Calculated properties

[PET-MAD-S 1.6 (machine-learned potential)] Ag3AuIn8 (space group I4/m): average volume per atom = 22.5 A^3/atom
[mTASK] ZrCrSi4C6 (space group Pmm2): D(E) averaged from about 0.4 eV below to about 0.4 eV above EF = 0.106 states/eV per atom, spin polarization near EF = 79.36 %, maximum site-projected spin moment = 2.265 Bohr magnetons
[r²SCAN] Mg2Cd3ZnS6 (space group P2/m), -1% uniaxial strain along [001]: elastic strain energy = 0.706 meV/atom, uniaxial stress (tension positive) = -0.965 GPa
[GGA-PBEsol] B3AlN4 (space group Amm2): transverse wave speed cT in a polycrystalline solid = 7.928 km/s, Debye temperature derived from elastic moduli = 1364 K